When the gas-phase dissociative ionization e⁻ + Zr(NEtMe)4 → Zr(NEtMe)3 + NEtMe⁺ (rearranged) + 2 e⁻ is calculated with PBE0-D3(BJ)//ωB97X-D3(BJ) (remark: not checked against measurements), the thermochemical threshold energy at 0 K is 8.94 eV.

We ran transition-state theory on ωB97M-V//r2SCAN+rVV10 on the reaction O-H* + Hf(MeCp)2Me(OMe) → O-Hf(MeCp)2(OMe)* + CH4 (Hf(MeCp)2Me(OMe) = methoxo(methyl)bis(methylcyclopentadienyl)hafnium) at a full inhibitor layer of butylphosphonic acid (bound by BuPO3H2 + OH* → PC4H10O3* + H2O; 3.3 per nm²) on non-crystalline HfO$_2$ with 6.7 surface OH groups per square nanometer (cell footprint 1.19 nm², gas pressure set to 10 Pa) (remark: not checked against measurements; a spectator ligand has slipped on or left its metal; an unconfirmed saddle; one patch of a glass that a learned potential made; the separated products may be too high; with estimated vibrations) and found that its log10 of the net rate per site in s⁻¹, ignoring competing reactions (150 °C) is -24.5, its log10 of the net rate per site in s⁻¹, ignoring competing reactions (250 °C) is -20.7 and its log10 of the net rate per site in s⁻¹, ignoring competing reactions (350 °C) is -18.1.

When phosphorus displaced off-center from the titanium lattice site in TiSi [Pnma] is calculated with RPBE (remark: not checked against measurements), the formation energy relative to that of P's most stable site (extreme Ti-rich limit, where a native defect costs no energy) is 6.37 eV, the formation energy relative to that of P's most stable site (extreme Si-rich limit, where a native defect costs no energy) is 0.00 eV and the formation energy relative to that of P's most stable site (chemical potentials midway between their two extremes) is 3.18 eV.

When the reaction O-H* + HfCl4 → O-HfCl3* + HCl (first ligand exchange) on GaAs(110) with OH on every surface Ga and H on every surface As, one per atom (1.35 nm² slab cell) is calculated with transition-state theory on rev-vdW-DF2//r2SCAN+rVV10 (remark: r2SCAN+rVV10 missed its lab check on barriers; the products lie above the transition state), the log10 of the rate constant of crossing the barrier in s⁻¹ (from the adsorbed state, 100 °C) is 7.5, the log10 of the rate constant of crossing the barrier in s⁻¹ (from the adsorbed state, 200 °C) is 8.7, the log10 of the rate constant of crossing the barrier in s⁻¹ (from the adsorbed state, 300 °C) is 9.4 and the log10 of the rate constant of crossing the barrier in s⁻¹ (from the adsorbed state, 400 °C) is 9.9.

When wurtzite GaN containing 8.33 at.% scandium relative to total cations ((0001) film, +1% biaxial strain, one Ga$_{44}$Sc$_4$N$_{48}$ SQS) is calculated with DFT-LDA (remark: not checked against measurements), the electromechanical coupling kt² is 4.0 %.

When Pt on Ti's site in rock-salt TiC [Fm-3m] is calculated with DFT (PBEsol) (remark: not checked against measurements), the relaxation volume is 1.1 Å³, the slope of the formation energy with tensile biaxial strain in the (001) plane is -29 meV/% and the slope of the formation energy with tensile strain under uniaxial stress along [100] is -12 meV/%.

When the reaction N-H* + MoOCl4 → N-MoCl4(OH)* on AlN(0001) slab in which three of every four top aluminum atoms carry NH$_2$ and the fourth carries NH$_3$ (lateral cell area: 1.00 nm²) is calculated with r2SCAN+rVV10 (remark: not checked against measurements; other bonds change too; the polar slab has an unscreened field), the reaction energy (from the separated reactants to the adsorbed products, with the surface annealed) is -0.75 eV.

We ran PBE0-D3(BJ)//ωB97X-D3(BJ) on the gas-phase dissociative ionization e⁻ + ZrF2(NMe2)2 → ZrF(NMe2)2 + F⁺ + 2 e⁻ (remark: not checked against measurements) and found that its thermochemical threshold energy at 0 K is 23.97 eV.

We ran r2SCAN-D4/SMD//B3LYP-D4 with 12 explicit outer waters on the aqueous half-reaction [MoF(OH)4(H2O)]⁻ + H⁺ + e⁻ ⇌ [MoF(OH)3(H2O)2]⁻ (remark: the method's mean absolute error on like measurements is 0.30 V) and found that its standard reduction potential vs SHE is -0.28 V.

When Ni substituting for C in 3C-SiC (1×10²⁰ cm⁻³ defects in the +2 charge state, Ni displaced on relaxation into an interstitial–vacancy-like pair, without phonon–carrier scattering) is calculated with r2SCAN + T-matrix and Boltzmann transport (remark: this method missed its lab check on dopants that give free carriers; may not be converged in the phonon mesh), the lattice thermal conductivity at 300 K (with only the defect's mass change) is 268 W/(m K).

We ran ωB97X-D3(BJ) on gaseous CI2⁺ (doublet, cation of: diiodomethylene) and found that its Hirshfeld charge on the C atom is 0.00 e, its Hirshfeld charge on each I atom is 0.50 e, its Hirshfeld spin population on the C atom is 0.61 and its Hirshfeld spin population on each I atom is 0.20.

We ran r2SCAN on r2SCAN+rVV10 geometries on a surface O atom (bonded to 3 Zr, and to Zr of the adsorbate; 0.9 Å below the adsorbate-free surface's top heavy atom) beside the adsorbed product of the step O-Zr(C5H5)(NMe2)2* + H2O → O-Zr(C5H5)(NMe2)(OH)* + HNMe2 (earlier: ZrCp(NMe2)3 binds at O-H and loses NMe2 as HNMe2) on ($\bar{1}$11)-oriented monoclinic ZrO$_2$ after surface hydroxylation (4.5 × 10¹⁴ OH/cm² in bridging sites) (θ = 0.75 nm⁻²) (remark: the product may have lower forms) and found that its Bader charge of O (ground state) is -1.35 e and its Bader charge of O (with the core hole, counting its charge) is -0.84 e.

We ran r2SCAN with half a core hole on an O atom (neighbours Ga at 1.83 Å (which has 4 O), Ga at 1.83 Å (4 O), In at 2.14 Å (6 O)) in In-Ga-Zn oxide (amorphous, 2:1:2 metal atomic ratio) (pristine structure from quench run 3, 1 eV line broadening, absolute energy scale set by the measured peak of ZnO) (remark: such values missed their lab check; a learned potential made the glass) and found that its onset of the O K-edge absorption (where the cross-section reaches 0.25 Mb) is 532.90 eV, its centroid of the O K-edge absorption (over 528 to 548 eV) is 539.39 eV and its peak energy of the O K-edge absorption (the only peak) is 538.3 eV.

We ran transition-state theory on ωB97M-V//r2SCAN+rVV10 on the reaction N-H* + HfCp(NMe2)3 → N-Hf(C5H5)(NMe2)2* + HNMe2 (HfCp(NMe2)3 = (cyclopentadienyl)tris(dimethylamido)hafnium) at a full inhibitor layer of acetic acid (bound by AcOH + NH2* → C2H3O2* + NH3; 4.3 per nm²), less one molecule per cell, on a-Si$_3$N$_4$ with 4.3 NH$_2$/nm² and 4.3 NH/nm² (cell footprint 1.16 nm², gas pressure set to 10 Pa) (remark: not checked against measurements; its edge-sharing tetrahedra may be unusually reactive; one patch of a glass that a learned potential made; the slab has a lower form; with estimated vibrations) and found that its log10 of the net rate per site in s⁻¹, ignoring competing reactions (150 °C) is -9.4, its log10 of the net rate per site in s⁻¹, ignoring competing reactions (250 °C) is -8.6 and its log10 of the net rate per site in s⁻¹, ignoring competing reactions (350 °C) is -8.0.

We ran PBE0-D3(BJ) on gaseous PbBr (remark: spin-orbit coupling is treated only roughly) and found that its dipole moment is 3.36 D, its HOMO energy is -4.86 eV, its calculated HOMO-LUMO gap is 1.74 eV, its zero-point energy is 1.3 kJ/mol, its standard entropy at 298 K is 273 J/(mol K) and its harmonic wavenumber of the strongest infrared band is 211 cm-1.

We ran r2SCAN meta-GGA on a complex of N substituting for O and Sn substituting for Si in low quartz (SiO$_2$) (charge 0, C1 symmetry, atom: the defect's N, with 1 Si and 1 Sn as neighbours) and found that its bond angle Si-N-Sn is 123 degrees.